First-principles data

Compound  System  Functional  Remark  Result
V_O–2H complex near the interface of a-ZrO₂ on a-Al₂O₃  0.1 Å into the amorphous Al2O3 from interface 1  r²SCAN  one site in one model; a metastable level in HSE06; the glass itself may hold the carrier; the same calculation in HSE06 missed its lab check  (+2/+1) charge transition level above the a-ZrO₂ VBM 3.62 eV
an O vacancy near the interface of amorphous ZrO2 on amorphous SiO2  0.6 Å into the amorphous ZrO2 from interface 2, at a site bonded to 1 Si + 2 Zr  TASK  one site in one model; the glass itself may hold the carrier; the defect moves or rebonds away from this site; includes a wider rearrangement of the stack; a lower structure may be missing; the same calculation in HSE06 missed its lab check  (+2/0) charge transition level above the a-ZrO₂ VBM 4.16 eV